Simulation summary

## Sc2NbC3 (space group Immm), spin-orbit: if heavy
r2SCAN with the coupling to phonons results
Sommerfeld constant from r2SCAN with any spin-orbit coupling correction included: 7.52 mJ/(mol K²)